Calculated properties

Formula & Symmetry & Functional & G [GPa] & Young modulus [GPa] & Poisson's ratio ν & Theoretical density [g cm⁻³] & Bulk modulus (K) [GPa] & Universal anisotropy index A^U \\
\hline
Al$_{2}$MnPd$_{9}$ & No. 123 & r²SCAN & 51.0 & 139 & 0.37 & 10.1 & 175 & 2.1 \\